{"formula": "Ni4MgS6", "sg": "R-3", "xc": "PBEsol", "electronic DOS in a window of about ±0.4 eV centered on the Fermi energy [states/eV per atom]": 0.585}
{"formula": "TiHfSr2O6", "sg": "I4/m", "case": "(110) biaxial strain, ε = +3%", "xc": "PBEsol", "volume per atom [Å³/atom]": 13.2}